- Sc2CuSi3 (space group Fmmm), platinum substitutional on copper (Pt_Cu), site fraction 1/6: HSE06 hybrid DFT DOS near E_F (about ±0.4 eV) 0.280 states/eV per atom
- Ni3Pd3InSn (space group Pm): OFR2 DOS near E_F (about ±0.4 eV) 0.969 states/eV per atom
- Ta2NbIr (space group P4_2/mmc), silver substitutional on iridium (Ag_Ir), site fraction 1/8: HSE06 hybrid DFT DOS near E_F (about ±0.4 eV) 0.511 states/eV per atom
- ordered CoNiGe1.5Si2.5 (space group Cm), iron substitutional on cobalt (Fe_Co) (next to 4 Ge and 4 Si), doped with 25% iron: optB88-vdW DOS near E_F (about ±0.4 eV) 0.302 states/eV per atom
- Co2PtNi3Al6 (space group P2/m): r2SCAN meta-GGA DOS near E_F (about ±0.4 eV) 0.330 states/eV per atom, spin polarisation of the electronic states near the Fermi level 5.22 %, highest spin magnetic moment among all atomic sites 1.033 Bohr magnetons
- RuNi2Cu (space group Cm), silver substitutional on copper (Ag_Cu), site fraction 1/9: DFT (PBEsol) DOS near E_F (about ±0.4 eV) 1.369 states/eV per atom, spin polarisation of the electronic states near the Fermi level -14.44 %, highest spin magnetic moment among all atomic sites 0.378 Bohr magnetons
- Li2NiO6I (space group R3), copper substitutional on nickel (Cu_Ni), site fraction 1/4: DFT-LDA DOS near E_F (about ±0.4 eV) 0.368 states/eV per atom, spin polarisation of the electronic states near the Fermi level 15.99 %, total spin moment per cell 4.52 Bohr magnetons, highest spin magnetic moment among all atomic sites 0.669 Bohr magnetons
- Ti4AuAsN2 (space group P-6m2), phosphorus substitutional on arsenic (P_As), site fraction 1/4: r2SCAN meta-GGA DOS near E_F (about ±0.4 eV) 0.459 states/eV per atom
- Zr5Ga4 (space group P6_3/mcm), sodium substitutional on zirconium (Na_Zr) (14-fold site), site fraction 1/20: r2SCAN+SOC DOS near E_F (about ±0.4 eV) 0.810 states/eV per atom
- Zr4NbN5 (space group R-3m), neutral zirconium monovacancy (V_Zr) (site 1 of 2), 30-atom supercell: r2SCAN+SOC (remark: doubtful: the average over energy may be far from the value at the Fermi level itself, and can even change the other way) DOS near E_F (about ±0.4 eV) 0.314 states/eV per atom
- ordered Hf0.6Zr0.4Se1.2Te0.8 (space group P3m1), neutral selenium-on-tellurium antisite (Se_Te) (site 1 of 4), 45-atom supercell: optB88-vdW DOS near E_F (about ±0.4 eV) 0.224 states/eV per atom
- Ti3Ni (space group P4/mmm): vdW-DF-cx DOS near E_F (about ±0.4 eV) 1.180 states/eV per atom
- Ta2Mo (space group P-3m1), W substituting for Ta (next to 6 Mo and 2 Ta), 1 in 24: HSE06 hybrid DFT DOS near E_F (about ±0.4 eV) 0.765 states/eV per atom
- Hf3Zr2N4 (space group C2/m): v2-sregTM DOS near E_F (about ±0.4 eV) 0.389 states/eV per atom
- Ti17MoSi6C6 (space group Amm2): DFT (PBEsol) DOS near E_F (about ±0.4 eV) 0.578 states/eV per atom
- Hf2Zr4TiN7 (space group Cm), neutral N vacancy (site 4 of 7), 42-atom cell: r2SCAN+SOC DOS near E_F (about ±0.4 eV) 0.342 states/eV per atom